Computed values

Q: What does DFT-LDA give for a two-dimensional crystal of SnO (-1% biaxial strain in its plane)?
A: The lowest zone-center optical phonon frequency (negative if imaginary) is 94.19 1/cm.

Q: What does GGA-PBEsol give for tetragonal YSc3AlN5 (#107)?
A: The lowest zone-center optical phonon frequency (negative if imaginary) is -169.8 1/cm.

Task: estimate the GGA-PBE result for tetragonal Hg2ZnSe3 (#119).
Answer: lowest zone-center optical phonon frequency (negative if imaginary) -61.81 1/cm

Task: estimate the PET-OMat-S (machine-learned potential) result for monoclinic W2MoCrN4 (#8).
Answer: lowest zone-center optical phonon frequency (negative if imaginary) 93.66 1/cm